Calculated properties

Compound; System; Functional; Remark; Result
a Si dangling bond (backed by two C and one N) near the interface of nitrided SiO2 on 4H-SiC(11-20); 0.6 Å into the 4H-SiC from interface 2, total charge 0, reaction: Si• + NH3 → Si-NH2 + H; LC-ωPBE + transition-state theory with a kT/h prefactor; "one path at one site in one model; the bonds that change differ from those named; an end point may not be fully relaxed; not checked against measurements"; "log10(kf/s⁻¹) with zero-point energy correction at 125 °C -5.7; log10(kf/s⁻¹) with zero-point energy correction at 400 °C 2.2; log10 of the ZPE-corrected reverse rate constant in s⁻¹ at 125 °C 2.8; log10 of the ZPE-corrected reverse rate constant in s⁻¹ at 400 °C 7.1"
nitrogen dangling bond backed by two silicon atoms in the vicinity of the interface between a nitrided SiO₂ film and (110)-oriented silicon; 0.3 Å into the amorphous SiO2 from interface 2, total charge +1, reaction: N-H → bare N + H in a nearby bond; HSE06 + transition-state theory with a kT/h prefactor; "one path at one site in one model; a carrier stays in the bands, so the reacting atoms have another charge; not checked against measurements"; "log10(kf/s⁻¹) with zero-point energy correction at 125 °C -25.7; log10(kf/s⁻¹) with zero-point energy correction at 400 °C -9.7; log10 of the ZPE-corrected reverse rate constant in s⁻¹ at 125 °C 1.1; log10 of the ZPE-corrected reverse rate constant in s⁻¹ at 400 °C 6.2"
missing O atom near the interface of amorphous Al₂O₃ with amorphous In₃GaZn₂O₈; 0.4 Å into the amorphous Al2O3 from interface 2, total charge +1, reaction: H in the O vacancy → the vacancy + H on a nearby anion; r2SCAN + transition-state theory with a kT/h prefactor; "one path at one site in one model; not checked against measurements"; "log10(kf/s⁻¹) with zero-point energy correction at 125 °C -7.4; log10(kf/s⁻¹) with zero-point energy correction at 400 °C 1.1"
Si dangling bond back-bonded to two Si and one O near the interface of the HfO₂/SiO₂/Si(001) stack; 0.6 Å into the Si from interface 1, the upper (001) face of Si against SiO2, total charge 0, reaction: Si-F + H2O → Si-OH + HF; HSE06 + transition-state theory with a kT/h prefactor; "one path at one site in one model; not checked against measurements"; "log10(kf/s⁻¹) with zero-point energy correction at 125 °C -2.0; log10(kf/s⁻¹) with zero-point energy correction at 400 °C 4.3; log10 of the ZPE-corrected reverse rate constant in s⁻¹ at 125 °C -22.9; log10 of the ZPE-corrected reverse rate constant in s⁻¹ at 400 °C -8.1"
an N dangling bond (backed by two Si) near the interface of Si3N4 on the polar faces of Al0.25Ga0.75N; 2.7 Å into the amorphous Si3N4 from interface 1, the metal face, (0001), of Al0.25Ga0.75N against Si3N4, total charge 0, reaction: N-H → bare N + H on a nearby anion; RPBE + transition-state theory with a kT/h prefactor; "one path at one site in one model; not checked against measurements"; "log10(kf/s⁻¹) with zero-point energy correction at 125 °C 3.4; log10(kf/s⁻¹) with zero-point energy correction at 400 °C 7.5"
missing O atom near the interface of amorphous HfO₂ with amorphous InGaZn₄O₇; 0.9 Å into the amorphous InGaZn4O7 from interface 2, total charge +1, reaction: H in the O vacancy → the vacancy + H on a nearby anion; r2SCAN + transition-state theory with a kT/h prefactor; "one path at one site in one model; an end point may not be fully relaxed; not checked against measurements"; "log10(kf/s⁻¹) with zero-point energy correction at 125 °C -0.3; log10(kf/s⁻¹) with zero-point energy correction at 400 °C 5.3; log10 of the ZPE-corrected reverse rate constant in s⁻¹ at 125 °C 0.0; log10 of the ZPE-corrected reverse rate constant in s⁻¹ at 400 °C 5.5"
an O vacancy near the interface of HfO2/SiO2 on Si0.75Ge0.25(001) strained to Si; 0.7 Å into the amorphous SiO2 from interface 1, the upper (001) face of Si0.75Ge0.25 against SiO2, total charge 0, reaction: Si-Si + H2 → Si-H + H-Si; r2SCAN+rVV10 + transition-state theory with a kT/h prefactor; "one path at one site in one model; the reactants have a lower arrangement; not checked against measurements"; "log10(kf/s⁻¹) with zero-point energy correction at 125 °C -0.5; log10(kf/s⁻¹) with zero-point energy correction at 400 °C 5.2"
SiO₂/Si₀.₇₅Ge₀.₂₅(001) strained to Si; Si dangling bond (backed by two Si and one Ge, a centre of the Pb family) near the interface, 0.9 Å into the Si0.75Ge0.25 from interface 1, total charge 0, reaction: Si• + H2 → Si-H + H; RPBE + transition-state theory with a kT/h prefactor; "one path at one site in one model; the released atom ends up bonded, not free; the same calculation in HSE06 missed its lab check"; "log10(kf/s⁻¹) with zero-point energy correction at 125 °C -1.4; log10(kf/s⁻¹) with zero-point energy correction at 400 °C 4.7"
•Si≡N3 defect near the interface of Si₃N₄ on polar-face GaN; 1.0 Å into the amorphous Si3N4 from interface 2, the N face, (000-1), of GaN against Si3N4, total charge 0, reaction: Si• + HF → Si-F + H; HSE06 + transition-state theory with a kT/h prefactor; "one path at one site in one model; the released atom ends up bonded, not free; not checked against measurements"; "log10(kf/s⁻¹) with zero-point energy correction at 125 °C 9.6; log10(kf/s⁻¹) with zero-point energy correction at 400 °C 11.2"
intact Si–O bond near the amorphous SiO₂/amorphous InGaZnO₄ interface; 0.1 Å into the amorphous InGaZnO4 from interface 2, total charge 0, reaction: Si-O + H2O → Si-OH + H-O; HISS + transition-state theory with a kT/h prefactor; "one path at one site in one model; not checked against measurements"; "log10(kf/s⁻¹) with zero-point energy correction at 125 °C -6.5; log10(kf/s⁻¹) with zero-point energy correction at 400 °C 1.6"
As dangling-bond centre with one As, one Ga and one In neighbour near the interface of Al₂O₃ and As-terminated In₀.₅Ga₀.₅As(001); 1.4 Å into the In0.5Ga0.5As from interface 2, the lower As-terminated (001) face of In0.5Ga0.5As against Al2O3, total charge 0, reaction: As-H → bare As + H in a nearby bond; HISS + transition-state theory with a kT/h prefactor; "one path at one site in one model; the bonds that change differ from those named; the reactants have a lower arrangement; not checked against measurements"; "log10(kf/s⁻¹) with zero-point energy correction at 125 °C 3.5; log10(kf/s⁻¹) with zero-point energy correction at 400 °C 7.6"